Simulation summary

With DFT-HSE06, we obtain for a neutral V_{Pt} center in MgPdPt4Sb (P4/mmm, No. 123) (supercell size: 28 atoms) a density of electronic states g(E) within roughly 0.4 eV on either side of the Fermi level of 0.310 states/eV per atom.
Calculations on a Mn_{Pd} center in NbPd2 (Immm, No. 71) (Mn doping level: 25%) with optB88-vdW yield a density of electronic states g(E) within roughly 0.4 eV on either side of the Fermi level of 0.809 states/eV per atom, a spin polarization around the Fermi energy of -22.55 %, a total magnetic moment per cell of 3.114 μ_B and a highest spin magnetic moment among all atomic sites of 3.102 μ_B.